{"compound": "Ni2PtCoSi4", "space_group": "Pm, #6", "system": "-1% uniaxial strain along [100]", "method": "DFT-r2SCAN", "a [Å]": 5.156, "b-axis length [Å]": 3.382, "lattice parameter c [Å]": 5.759, "mass density [g cm⁻³]": 7.998, "mean nearest-neighbor separation [Å]": 2.289, "shortest Co nearest-neighbour distance [Å]": 2.290}
{"compound": "Sn4PdNiOs2Ta4", "space_group": "I-4, #82", "system": "-1.5% biaxial strain in the (001) plane", "method": "DFT-PBEsol", "remark": "doubtful", "harmonic average of the effective mass of holes over crystal directions [m_0]": 0.460}
{"compound": "CoHgC4N4Se4", "space_group": "I-4, #82", "system": "-1.6% biaxial strain in the (001) plane", "method": "DFT-HSE06", "remark": "doubtful: the k-points may have missed a band edge, or a crossing of bands", "calculated energy gap [eV]": 3.24}
{"compound": "Cs2NaTiCl6", "space_group": "Fm-3m", "system": "at 6 GPa", "method": "DFT (LDA)", "spin polarization P close to the Fermi level [%]": 100, "maximum site-projected spin moment [Bohr magnetons]": 1.019}
{"compound": "Ti6C3S2", "space_group": "C2/m, #12", "system": "+1% biaxial strain in the (100) plane", "method": "HSEsol", "DOS within ~0.4 eV of EF [states/eV per atom]": 0.354, "strain energy [meV atom⁻¹]": 2.434, "average of the two in-plane principal stresses (tension taken as positive) [GPa]": 3.060}
{"compound": "ordered Sc2Te0.5Se2.5", "space_group": "C2, #5", "method": "evGW0@PBEsol", "calculated minimum direct band gap [eV]": 2.296, "50th-percentile optical transition energy [eV]": 4.890}
{"compound": "AlVO3", "space_group": "P6_3/mmc, #194", "system": "spins up-up-down-down", "method": "mBEEF", "calculated energy gap [eV]": 0.50}
{"compound": "PbCa2SrTe4", "space_group": "P2/m, #10", "method": "DFT-PBEsol", "remark": "doubtful", "conduction-band effective mass [m_0]": 0.38}
{"compound": "RhAgCs2F6", "space_group": "Fm-3m, #225", "method": "DFT-PBEsol", "volume per atom [A^3/atom]": 17.0}
{"compound": "Ta2C3", "space_group": "Cmcm, #63", "system": "on the lattice of Ta2B3", "method": "DFT-r2SCAN", "DOS within ~0.2 eV of EF [states/eV per atom]": 0.310}
{"compound": "CuAu3Co", "space_group": "C2/c, #15", "method": "DFT-r2SCAN", "remark": "not the ground state; doubtful", "volume per atom [A^3/atom]": 15.3}
{"compound": "Cr2Nb2TaN5", "space_group": "Imm2, #44", "method": "DFT-r2SCAN", "magnetic moment per atom [μB/atom]": 0.52}